First-principles data

| Crystal | Space group | Theory | Formation energy [eV per atom] |
|---|---|---|---|
| CuP2O6 | C2/c | DFT-r2SCAN | -1.95 |